Calculated properties

Q: What does r2SCAN on HSE06 geometries give for W on Hf's site in HfO2 [Pca21] (charge -2, spin 1, about C1 symmetry, nucleus: Hf with 7 O at 2.08 to 2.27 Å, 3.78 Å from the atom with the most spin) (remark: hardly checked against measurements for such a metal; this charge is never the stable one; the electron may be partly the host's own; the isotropic part lacks core polarization)?
A: The isotropic ¹⁷⁷Hf hyperfine coupling a is 5.79 MHz and the axial ¹⁷⁷Hf hyperfine coupling b (A∥ = a + 2b) is 0.38 MHz.